Formula  Space group  Case  Theory  Remark  Calculated E_gap [eV]
Nb3Mo  Immm  -  hybrid DFT (HSE06)  -  0.00
FrK3I4  Cmmm  -  hybrid DFT (HSE06)  -  4.67
SnZnSe2  R3m  at 4 GPa  r²SCAN+D3(BJ)  -  0.36
MgLu2GeO6  R3  -  hybrid DFT (HSE06)  -  6.01
AlBiSe  P2_1/m  +2.4% uniaxial strain along [010], other dimensions held  HSE06+D3(BJ)  -  1.11
CdZn3S3Se  R3m  -  hybrid DFT (HSE06)  -  2.40
Heusler TiCu2Al  -  -0.8% biaxial strain in the (001) plane  hybrid DFT (HSE06)  -  0.00
SrCaY2Au4Zn4  C2/m  -  HISS  -  0.00
MoAl2Cu  P4/mmm  -  MS-B86bl  -  0.00
lanthanum orthoantimonate (LaSbO4)  C2/c  on the lattice of LaBiO4  hybrid DFT (HSE06)  -  3.80
Mg3Sc3Pt2  P-62m  -  hybrid DFT (HSE06)  -  0.00
RbTe  Pbam  on the lattice of CsTe  hybrid DFT (HSE06)  -  1.58
SrMg2N2  P-3m1  +2% biaxial strain in the (0001) plane, other dimensions held  r²SCAN0  -  3.83
CaGe3S4  Pm  +1.2% biaxial strain in the (010) plane  hybrid DFT (HSE06)  -  1.14
BaAgI5Br  P1  -  DFT-LDA  -  0.00
LaPd3Au2  P6/mmm  on the lattice of SrPd3Au2  HISS  -  0.00
HgBe4SSe4  R3m  -  hybrid DFT (HSE06)  -  1.57
GaAl2P3  P3m1  -2.4% uniaxial strain along [0001]  AM05  -  1.31
SnSi5  P3m1  -  optB88-vdW  doubtful: the gap is so narrow that the bands may be crossed or inverted  0.13
CuBO2  I-42d  -  hybrid DFT (HSE06)  -  2.90
Ta8MnMo  P-1  at 2.5 GPa  hybrid DFT (HSE06)  -  0.00
Rb2NaRhI4Br2  C2/m  at 1 GPa  hybrid DFT (HSE06)  -  2.06
Ni7Ge  Fm-3m  +3.6% biaxial strain in the (001) plane  r²SCAN+SOC  -  0.00
HfZrTi2N4  Cmmm  -  hybrid DFT (HSE06)  -  0.00